Calculated properties

Crystal	System	Method	Result
the transition state of the gas-phase addition OsO4 + HI → OsO3(OH)I	singlet path	ωB97X-D3(BJ)	r(H–I) for the bond being broken 1.90 angstrom; Mayer bond order for the H-I bond being cleaved 0.52; Os···I separation in the nascent bond 3.18 angstrom; Mayer bond order of the forming Os-I bond 0.43; H···O separation in the nascent bond 1.19 angstrom; Mayer bond order of the forming H-O bond 0.46
intermediate in the homogeneous gas-phase conversion of Ta(NH2)I4 and NH3 into Ta(NH2)2I3 and HI via protolysis	2S + 1 = 1, sole reacting bonds: old H-N, new Ta-N	ωB97X-D3(BJ)	hydrogen–iodine distance for the bond that the reaction forms 2.35 angstrom; Mayer bond index of the H-I bond that the reaction creates 0.30